Ge, defect pair of the F interstitial and a single vacancy (Fᵢ–V_Ge), at the measured lattice, charge 0, spin 1/2, about Cs symmetry, nucleus: Ge with 4 Ge at 2.44 to 2.46 Å, 4.03 Å from the atom with the most spin, mean of 2 alike | PBEsol on HSE06 geometries (remark: sensitive to the k-mesh) | N↑ − N↓ in the atom's Voronoi cell 0.032 electrons
a-SiO₂ with OH:Si = 1:6 (Si₃₆O₇₅H₆ cell), reaction Si-OH + CH3OH → Si-OCH3 + H2O of one molecule with one Si-OH bond, single reaction site chosen for low E_product, 1.62 Å bond, first shell of attacked Si: 4 O, of leaving O: 1 H and 1 Si, θ(Si–O–H) = 115° | r2SCAN on r2SCAN+rVV10 geometries (remark: barely checked against measurements; the glass is a bond-switching model; probably about 0.2 eV too low, to judge by coupled cluster on molecules) | TS energy (relative to the isolated molecule and bare glass) 1.32 eV | activation energy Ea from the lowest-energy pre-reaction state at the bond 1.70 eV
the aqueous reaction H3PO4 + SnF3(OSi(OH)3) → SnF3(OP(O)(OH)2) + Si(OH)4, undissociated molecules at 1 mol/L in pure water, no explicit solvent | PBE0-D3(BJ)/SMD//B3LYP-D4 (remark: checked against only a few measurements) | Gibbs free energy of reaction at 25 °C 5.4 kJ/mol
intermediate complex in the gas-phase oxidative addition reaction of RhH(PF₃)₃ with H₂ yielding RhH₃(PF₃)₃, S = 0, new bonds formed and old bonds not yet broken | r2SCAN-D4//ωB97X-D3(BJ) (remark: not checked against measurements) | enthalpy relative to the separated reactants at 298 K -41.1 kJ/mol